Computed values

Task: estimate the DFT-PBEsol result for substitutional S on the Si site at the Si-terminated CoSi2(111)/Ta-terminated WC-type TaN(0001) coincidence interface (0.86 nm² of interface per solute atom, surface cell ratio 7:12, relative rotation 10.9°, residual TaN strain -2.2% / -2.2%) (remark: not checked against measurements; an idealized interface, with no sites tried inside the TaN).
Answer: segregation energy from a substitutional site in bulk CoSi2 (negative if bound) (most stable site) -0.99 eV